First-principles data

crystal	system	functional	remark	log10 of the high-pressure rate constant in s⁻¹ (200 °C)	log10 of the high-pressure rate constant in s⁻¹ (300 °C)	log10 of the high-pressure rate constant in s⁻¹ (400 °C)
the gas-phase reaction Cu(OMe) → CuH + HCHO	-	transition-state theory on r²SCAN-D4//PBE0-D3(BJ)	not checked against measurements	1.2	3.3	4.7
gas-phase reaction NiHCl → Ni + HCl	-	transition-state theory on ωB97M-V//PBE0-D3(BJ)	not checked against measurements; the program warned about an electronic state	-6.9	-3.3	-0.9
gas-phase reaction Hf(NHiPr)(NMe2)3 → Hf(NH2)(NMe2)3 + propene	-	transition-state theory on ωB97M-V//PBE0-D3(BJ)	not checked against measurements	-18.9	-13.3	-9.3
gas-phase reaction ZnH(NEtMe) → ZnH2 + MeN=CHMe	-	transition-state theory on PBE0-D3(BJ)	not checked against measurements	-4.7	-1.5	0.8
gas-phase reaction Hf(nBu)Cl3 → HfHCl3 + C4H8	C4H8: 1-butene	transition-state theory on ωB97M-V//PBE0-D3(BJ)	not checked against measurements; the saddle lies below the separated products	0.0	2.3	3.9
gas-phase reaction CoHF → Co + HF	-	transition-state theory on PBE0-D3(BJ)	not checked against measurements	-9.8	-5.7	-2.8
gas-phase reaction BEt3 → BHEt2 + C2H4	-	transition-state theory on ωB97M(2)//ωB97M-V	not checked against measurements	-3.7	-0.8	1.2
the gas-phase reaction AsH2(OEt) → AsH + EtOH	-	transition-state theory on r²SCAN-D4//PBE0-D3(BJ)	not checked against measurements; the products need a change of spin	-8.7	-4.8	-2.0
gas-phase reaction GeH3(NMe2) → GeH2 + HNMe2	-	transition-state theory on ωB97M(2)//PBE0-D3(BJ)	not checked against measurements	-11.3	-7.0	-4.0
gas-phase reaction Hf(OMe)4 → HfH(OMe)3 + HCHO	-	transition-state theory on ωB97M-V//PBE0-D3(BJ)	not checked against measurements; the saddle lies below the separated products	-11.1	-6.6	-3.4
gas-phase reaction InMe2(NiPr2) → InMe2(NHiPr) + propene	-	transition-state theory on ωB97M-V//PBE0-D3(BJ)	not checked against measurements	-16.8	-11.5	-7.7
gas-phase reaction InH2(NH2) → InH + NH3	-	transition-state theory on r²SCAN-D4//PBE0-D3(BJ)	not checked against measurements	-7.8	-4.1	-1.5
gas-phase reaction GeCl3(NHMe) → GeHCl3 + HN=CH2	-	transition-state theory on CCSD(T)//PBE0-D3(BJ)	not checked against measurements	-23.5	-17.1	-12.7
gas-phase reaction Hf(NHEt)(NMe2)3 → Hf(NH2)(NMe2)3 + C2H4	-	transition-state theory on ωB97M(2)//PBE0-D3(BJ)	not checked against measurements	-17.8	-12.4	-8.5
gas-phase reaction GaH2F → GaH + HF	-	transition-state theory on CCSD(T)//PBE0-D3(BJ)	not checked against measurements	-12.4	-7.9	-4.6
gas-phase reaction ZnMe(NHiPr) → ZnHMe + HN=CMe2	-	transition-state theory on CCSD(T)//PBE0-D3(BJ)	not checked against measurements	-5.1	-2.0	0.2
the gas-phase reaction AsH2(SMe) → AsH + MeSH	-	transition-state theory on CCSD(T)//PBE0-D3(BJ)	not checked against measurements; the products need a change of spin	-6.3	-2.8	-0.3
gas-phase reaction InH2(NEt2) → InH3 + EtN=CHMe	-	transition-state theory on PBE0-D3(BJ)	not checked against measurements	-0.7	1.7	3.4
gas-phase reaction Si(tBu)(OMe)3 → SiH(OMe)3 + Me2C=CH2	-	transition-state theory on PBE0-D3(BJ)	not checked against measurements	-24.1	-17.7	-13.2
gas-phase reaction Nb(NtBu)(NMe2)3 → Nb(NtBu)H(NMe2)2 + MeN=CH2	-	transition-state theory on r²SCAN-D4//PBE0-D3(BJ)	not checked against measurements; the saddle lies below the separated products	-6.6	-3.1	-0.6
gas-phase reaction AlMe2(iBu) → AlHMe2 + Me2C=CH2	-	transition-state theory on r²SCAN-D4//PBE0-D3(BJ)	not checked against measurements; the saddle lies below the separated products	2.3	4.1	5.4
gas-phase reaction SnCl3(NiPr2) → SnHCl3 + iPrN=CMe2	-	transition-state theory on ωB97M-V//PBE0-D3(BJ)	not checked against measurements	-10.3	-6.2	-3.3
gas-phase reaction Pb(NMe2)2 → PbH(NMe2) + MeN=CH2	-	transition-state theory on r²SCAN-D4//PBE0-D3(BJ)	not checked against measurements	0.1	2.5	4.1
the gas-phase reaction Hf(NHMe)4 → HfH(NHMe)3 + HN=CH2	-	transition-state theory on ωB97M-V//PBE0-D3(BJ)	not checked against measurements; the saddle lies below the separated products	-6.6	-3.2	-0.9
gas-phase reaction Sn(NEtMe)2 → SnH(NEtMe) + MeN=CHMe	-	transition-state theory on ωB97M(2)//PBE0-D3(BJ)	not checked against measurements	-1.8	0.9	2.8
gas-phase reaction SiH3(OMe) → SiH4 + HCHO	-	transition-state theory on ωB97M(2)//PBE0-D3(BJ)	not checked against measurements	-22.1	-16.0	-11.7
the gas-phase reaction GeH3(OMe) → GeH2 + MeOH	-	transition-state theory on ωB97M-V//PBE0-D3(BJ)	not checked against measurements	-12.6	-8.0	-4.8
gas-phase reaction Si(NHiPr)(OMe)3 → Si(NH2)(OMe)3 + propene	-	transition-state theory on ωB97M(2)//PBE0-D3(BJ)	not checked against measurements	-20.7	-14.8	-10.6
the gas-phase reaction Si(OMe)3(OEt) → Si(OH)(OMe)3 + C2H4	-	transition-state theory on ωB97M(2)//PBE0-D3(BJ)	not checked against measurements	-15.8	-10.7	-7.0
gas-phase reaction AlH2Ph → AlH + C6H6	-	transition-state theory on ωB97M-V//PBE0-D3(BJ)	not checked against measurements	-19.8	-13.9	-9.8
gas-phase reaction SnH3(OiPr) → SnH4 + Me2CO	-	transition-state theory on CCSD(T)//PBE0-D3(BJ)	not checked against measurements	-10.7	-6.6	-3.6
gas-phase reaction BiH2(NEtMe) → BiH + HNEtMe	-	transition-state theory on ωB97M(2)//PBE0-D3(BJ)	not checked against measurements; the products need a change of spin	-1.9	0.8	2.6